DFT results

r2SCAN meta-GGA gives Mn2Ni4Zn2C (I4/mmm) a shear modulus of 84.9 GPa, a Young's modulus of 217 GPa, a Poisson ratio of 0.28, a density of 7.94 g/cm³, a hydrostatic bulk modulus of 164 GPa and a universal anisotropy index of 0.19.
r²SCAN+rVV10 predicts that K2AgAsI6 (R3) has an electrons per atom (filled shells, As 4p) of 2.7, an electrons per atom (filled shells, I 5p) of 5.4 and a band centre from the valence band top (filled shells, I 5p) of -1.40 eV.